DFT results

RPBE gives CdLi₂Cl₄ in P2₁/m (compare: mixture) a GGA-RPBE atomic volume of 25.46 Å3/atom and a RPBE formation energy of -1.465 eV/atom.